According to r2SCAN+D3(BJ), a two-dimensional structure of TaW2S3Se3 in Cm, #8 (2-layer) has an electronic density of states near the Fermi level (within about 0.2 eV) of 0.318 states/eV per atom. At the HSE06 level, a (10-10) slab of MgLaCu2 in P63/mmc, #194 (thickness t = 7.9 Å) (remark: doubtful: it includes the strain energy of another functional's geometry) shows a γ_surf of 1.16 J m-2. At the TASK level, a (010) film of WPt3Ni (about 14 Å thick (on the ordered crystal's own axes), with Au for the outermost Pt) shows a work function φ of 4.97 eV. At the optPBE-vdW level, a slab cut parallel to the (101) plane of Zr4GaSi (around 8 Å in thickness, indices relative to the ordered structure's axes) shows a work function φ of 3.69 eV.